compound	system	functional	remark	length of the shortest ruthenium–aluminum bond [Å]	maximum bond distance r_max(Ru–Al) [Å]	d_min(Ru–Ru) [Å]	longest Ru–Ru bond [Å]	r(Ru_surf–C_ads) [Å]	r(Ru_surf–Ga_ads) [Å]
bare (110) face of RuAl	surface Ru atom (bonded to 6 Al and 4 Ru, and to C and Ga of the adsorbate; 0.2 Å above the adsorbate-free surface's top heavy atom) beside intact adsorbed GaEt3, coverage 1.00 per nm²	r2SCAN+rVV10	partly dissociated, with a bond stretched by over 18%; at best metastable, as a reacted form is lower	2.58	2.72	2.89	3.12	2.28	2.53